Computed values

## La3Sn in Pm-3m, (111) surface, ending in La3Sn over La3Sn
r2SCAN results
work function: 3.11 eV